{"compound": "monoclinic Sr₂AlTaO₆", "space_group": "C2/m", "system": "[010] axis strained uniaxially by +3%", "method": "HSEsol", "calculated min. direct gap [eV]": 4.948}
{"compound": "InAlPAs", "space_group": "P3m1", "method": "HSE06 hybrid DFT", "calculated min. direct gap [eV]": 2.086}
{"compound": "6H-SiC", "space_group": "P6₃mc", "system": "+2.4% isotropic strain within the (112̄0) plane", "lab value": "unstrained SiC (3C, F-43m): smallest direct gap = 6.0 eV (298 K)", "method": "GLLB-SC", "calculated min. direct gap [eV]": 4.200}
{"compound": "GeSSe", "system": "two-dimensional crystal, strained +1.6% along both in-plane axes", "method": "HSE06 hybrid DFT", "calculated min. direct gap [eV]": 1.487}
{"compound": "YAgTe2", "space_group": "P-421m", "system": "+2% uniaxial strain along [110], other dimensions held", "method": "DFT (PBE)", "calculated min. direct gap [eV]": 0.937}
{"compound": "cubic ordered Na₀.₇₅Li₀.₂₅Br", "space_group": "P4̄3m", "method": "DFT (PBEsol)", "calculated min. direct gap [eV]": 4.149}
{"compound": "orthorhombic InSe", "space_group": "Pnnm", "lab value": "InSe (rhombohedral, R3m): smallest direct gap = 1.35 eV", "method": "DFT (PBEsol)", "calculated min. direct gap [eV]": 1.008}
{"compound": "monoclinic Ga₅AlN₆", "space_group": "Cm", "system": "at 7.5 gigapascals", "method": "rSCAN", "calculated min. direct gap [eV]": 2.934}